formula; space group; theory; remark; net moment [μB/atom]
GaCoY; No. 62; GGA-PBEsol; -; 0.00
Li3Ag2; P4/mmm; r²SCAN; -; 0.00
Pt₂PdTa; No. 59; r²SCAN+rVV10; -; 0.00
Sb₃O₇F; No. 65; r²SCAN; -; 0.00
BeHg₂Te₃; No. 36; r²SCAN+rVV10; -; 0.00
CuZr₂Ge₄; No. 38; r²SCAN+rVV10; -; 0.00
Pt₅ScSi; No. 123; r²SCAN; -; 0.00
Ni₄Co₃Hf₂; No. 69; r²SCAN; the magnetic order is undecided; 0.00
inverse perovskite SnYb₃O; -; r²SCAN; -; 0.00
MgCa₂O₃; No. 164; HSE; -; 0.00
Cs₂GeSe₃; No. 12; HSE06+D3; -; 0.00
RbYO2; R-3m; r²SCAN+rVV10; -; 0.00
Ruddlesden-Popper HfSr₂O₄; -; r²SCAN+rVV10; -; 0.00
AlLi₅Si₂O₈; No. 5; r²SCAN; -; 0.00
geikielite (MgTiO3); R-3; optB86b-vdW; -; 0.00
MnCd₄TeSe₄; No. 82; r²SCAN+rVV10; -; 0.00
calcium metagermanate; No. 88; r²SCAN; -; 0.00
Mn₇Cu₈YO₁₆; No. 2; r²SCAN+U; the magnetic order is undecided; 0.12
HfMoO4; Cmmm; r²SCAN+rVV10; the magnetic order is undecided; 0.33
Re₃VSc₂; No. 166; r²SCAN; the magnetic order is undecided; 0.03
n=2 Ruddlesden-Popper Nb₂SrRb₂O₇; -; r²SCAN; -; 0.00
TlMg₈; No. 139; r²SCAN; -; 0.00
Al₁₀Pd₂La; No. 69; r²SCAN; -; 0.00
G-type lanthanum pyrosilicate; -; r²SCAN; -; 0.00
SnLa₃O; No. 221; r²SCAN+rVV10; -; 0.00
Sn₂Ag₆Ba; No. 166; r²SCAN+rVV10; -; 0.00
Pt₂Hf₃Mg; No. 26; r²SCAN; -; 0.00
sodium indate; No. 166; HSE; -; 0.00
Pd₄GeSb; No. 62; r²SCAN; -; 0.00
Ga₂Cu₃Dy; No. 191; r²SCAN; 4f moments left out; 0.00
AlCo₆Ge; No. 123; r²SCAN; -; 1.15
Pt₈Ti; No. 139; r²SCAN; -; 0.00